When Fm-3m Pt(111) on R-3m NaTlO2(10-14) is calculated with r2SCAN+rVV10 (remark: this method failed a lab check: work of separation), the work of separation is 1.34 J/m².